Simulation summary

## Y-Mg-Au compound Y₃MgAu₄ [R3̄m, No. 166]
DFT (r2SCAN) results
Fermi-level density of states: 0.45 per eV per atom

## PtCuSb [Cmce]
DFT (r2SCAN) results
PDOS(E_F) of platinum 5d orbitals per eV per atom of Pt: 0.25
PDOS(E_F) of copper 3d orbitals per eV per atom of Cu: 0.13
PDOS(E_F) of antimony 5s orbitals per eV per atom of Sb: 0.046
PDOS(E_F) of antimony 5p orbitals per eV per atom of Sb: 0.41

## PdGe₁₄Si₁₇ [Pm, No. 6]
DFT (r2SCAN) results
mean atoms-in-molecules (AIM) charge on Pd: -0.79 e
mean atoms-in-molecules (AIM) charge on Ge: -0.18 e
mean atoms-in-molecules (AIM) charge on Si: 0.20 e

## Mn-Pt-Ga compound Mn₅Pt₆Ga [Immm, No. 71]
DFT (r2SCAN) results
Ga 4p electron count per atom (filled states): 2.5
E_F-referenced center of mass of the occupied Ga 4p partial DOS: -4.55 eV

## Sn₄TeSe₄ [I4/m, No. 87]
r2SCAN+rVV10 results
interband contribution to ε_2 at 0.5 eV: 32
interband contribution to ε_2 at 0.75 eV: 18
interband contribution to ε_2 at 1 eV: 11
interband contribution to ε_2 at 1.25 eV: 5.6
interband contribution to ε_2 at 1.5 eV: 4.9
interband contribution to ε_2 at 2 eV: 18

## La₃AuAl₃Ge₂ (lanthanum gold aluminum germanide) [P6̄2m, No. 189]
DFT (r2SCAN) results
volume: 23.3 A^3/atom

## Pd-In-Sn compound Pd₉InSn₂ [P4/mmm, No. 123]
DFT (r2SCAN) results
Sn 5s electron count per atom (filled states): 1.4
E_F-referenced center of mass of the occupied Sn 5s partial DOS: -7.50 eV
Sn 5p electron count per atom (filled states): 2.4
E_F-referenced center of mass of the occupied Sn 5p partial DOS: -4.17 eV

## CsLaI₄ (cesium lanthanum iodide) [Cmc2₁, No. 36]
r2SCAN+rVV10 results
Cs-site V_zz: 3.95 ×10²¹ V/m²
cesium electric field gradient (EFG) asymmetry parameter: 0.48
unsigned quadrupole coupling constant (QCC) of Cs: 0.328 MHz
highest zero-field quadrupole resonance frequency of the Cs nuclei: 0.069 MHz
La-site V_zz: 6.63 ×10²¹ V/m²
lanthanum electric field gradient (EFG) asymmetry parameter: 0.33

## As₃Se₂ [R3̄m, No. 166]
r2SCAN+rVV10 results
real part of the dielectric constant at a wavelength of 633 nm: 17
ε_2 at 633 nm: 9.8

## CsScSnF6 [P3]
r2SCAN shifted to the HSE06 gap results
refractive index extrapolated to infinite wavelength: 1.56
ε_∞: 2.44
n(589 nm): 1.58
double refraction at long wavelengths: 0.047
birefringence (λ = 589 nm): 0.051
reciprocal dispersive power: 39

## La-Ag-In compound La₃AgIn [Cmcm, No. 63]
DFT (r2SCAN) results
magnetic polarization J: 0.010 T
spin polarization at E_F: 4 %

## ordered Sr₀.₅Ca₀.₅Se [P6₃/mmc, No. 194]
r2SCAN+rVV10 results
Se 4p electron count per atom (filled states): 5.4
occupied Se 4p band center relative to the valence band maximum: -1.54 eV